First-principles data

With r2SCAN, we obtain for Gd2RuAl3 (P63/mmc) a N_5d(E_F) of Gd in states/(eV·Gd atom) of 0.75, a N_4f(E_F) of Gd in states/(eV·Gd atom) of 0.036, a N_4d(E_F) of Ru in states/(eV·Ru atom) of 0.45 and a N_3p(E_F) of Al in states/(eV·Al atom) of 0.28.
With r2SCAN, we obtain for CaIr₂GaGe (P4/nmm) a N_3d(E_F) of Ca in states/(eV·Ca atom) of 0.25, a N_5d(E_F) of Ir in states/(eV·Ir atom) of 0.33, a N_4s(E_F) of Ga in states/(eV·Ga atom) of 0.059, a N_4p(E_F) of Ga in states/(eV·Ga atom) of 0.32, a N_4s(E_F) of Ge in states/(eV·Ge atom) of 0.055 and a N_4p(E_F) of Ge in states/(eV·Ge atom) of 0.20.
Calculations on V₃Fe₄Al (Pmmm) with r2SCAN yield a N_3d(E_F) of V in states/(eV·V atom) of 0.73, a N_3d(E_F) of Fe in states/(eV·Fe atom) of 1.10 and a N_3p(E_F) of Al in states/(eV·Al atom) of 0.19.
With r2SCAN, we obtain for Y3MgCu4 (R-3m) a N_4d(E_F) of Y in states/(eV·Y atom) of 0.96 and a N_3d(E_F) of Cu in states/(eV·Cu atom) of 0.10.